Simulation summary

Calculations on a neutral Te vacancy in HgCd3Te4 [P-4m2] (site 2g at 0 0.5 0.13, Te-rich) with r2SCAN+rVV10 yield a unrelaxed formation energy of 3.18 eV and a change of net moment of 0.0 μB. Calculations on the F-Ga pair (F(O)–Ga(Ge)) in tetragonal GeO2 with hybrid DFT (HSE06) yield a binding energy (positive if they attract) (F_O(+1) + Ga_Ge(-1) → F_O–Ga_Ge(0)) of 0.70 eV.